Simulation summary

We ran DFT-PBEsol on MnFeCo2Ni in Fmm2 (+1.2% biaxial strain in the (001) plane) and found that its a-axis lattice constant is 2.827 Å, its b is 3.932 Å, its cell parameter along the c axis is 19.41 Å, its crystallographic density D_x is 8.846 g cm⁻³, its average nearest-neighbour interatomic distance is 2.396 Å and its shortest center-to-vertex distance in the Co coordination polyhedron is 2.391 Å. When Pt2S3Te in P-1, no. 2 is calculated with DFT-PBEsol, the a-axis lattice constant is 6.214 Å, the b is 6.387 Å, the cell parameter along the c axis is 7.346 Å, the crystallographic density D_x is 8.525 g cm⁻³, the average nearest-neighbour interatomic distance is 2.427 Å and the shortest center-to-vertex distance in the Pt coordination polyhedron is 2.376 Å. We ran DFT-r2SCAN on Ag5SbTe4 in C2/m and found that its a-axis lattice constant is 17.02 Å, its b is 4.722 Å, its cell parameter along the c axis is 6.869 Å, its crystallographic density D_x is 7.399 g cm⁻³, its average nearest-neighbour interatomic distance is 2.804 Å and its β (conventional cell) is 107.7 deg. When Ga4Al2N3AsP2 in R3, no. 146 is calculated with DFT-r2SCAN, the a-axis lattice constant is 6.072 Å, the cell parameter along the c axis is 17.61 Å, the crystallographic density D_x is 4.535 g cm⁻³, the average nearest-neighbour interatomic distance is 2.074 Å, the shortest center-to-vertex distance in the Al coordination polyhedron is 2.033 Å and the longest Al–neighbour distance in the first coordination sphere is 2.048 Å. We ran DFT-r2SCAN on ScHfN in P-6m2, no. 187 (pressurized to 10 GPa) and found that its a-axis lattice constant is 3.104 Å, its cell parameter along the c axis is 10.41 Å, its crystallographic density D_x is 9.083 g cm⁻³, its average nearest-neighbour interatomic distance is 2.334 Å, its shortest center-to-vertex distance in the N coordination polyhedron is 2.164 Å and its longest N–neighbour distance in the first coordination sphere is 2.246 Å. When Ni4BSi in P4/mmm is calculated with DFT-r2SCAN, the a-axis lattice constant is 3.527 Å, the cell parameter along the c axis is 5.160 Å, the crystallographic density D_x is 7.079 g cm⁻³ and the average nearest-neighbour interatomic distance is 2.144 Å. We ran DFT-r2SCAN on Ru4NiCu3Al8 in Amm2 (+0.5% biaxial strain in the (010) plane) and found that its a-axis lattice constant is 3.017 Å, its b is 5.820 Å, its cell parameter along the c axis is 23.80 Å, its crystallographic density D_x is 6.910 g cm⁻³, its average nearest-neighbour interatomic distance is 2.542 Å and its shortest center-to-vertex distance in the Ru coordination polyhedron is 2.518 Å. When FePt3Ni12 in P4/mmm (at 2 GPa) is calculated with DFT-r2SCAN, the a-axis lattice constant is 3.592 Å, the cell parameter along the c axis is 14.30 Å, the crystallographic density D_x is 12.11 g cm⁻³, the average nearest-neighbour interatomic distance is 2.510 Å, the shortest center-to-vertex distance in the Pt coordination polyhedron is 2.540 Å and the longest Pt–neighbour distance in the first coordination sphere is 2.575 Å.